YKF₄ (R-3m), +4.5% shear strain between [0001] and [1-100] | PBE | theoretical smallest direct gap 7.101 eV